{"formula": "Al2C3W5", "sg": "R-3m", "xc": "HSE06", "electronic density of states near the Fermi level (within about 0.2 eV) [states/eV per atom]": 0.513}
{"formula": "MgHf2N", "sg": "R-3m", "case": "started as R-3m", "xc": "r²SCAN", "cell parameter a [angstrom]": 3.212, "length of lattice vector c [angstrom]": 22.90, "density [g cm⁻³]": 9.625, "average distance from each atom to its closest neighbor [angstrom]": 2.466, "minimum nearest-neighbour distance for Mg [angstrom]": 3.177}